DFT results

Co-Pd-Pt-Ni compound Co2PdPtNi8 (C2/m)
functional: rVV10
remark: doubtful: it includes the strain energy of another functional's geometry
ΔH_mix relative to CoPdNi4 (Cmmm) and CoPtNi4 (Cmmm): -1.999 meV/atom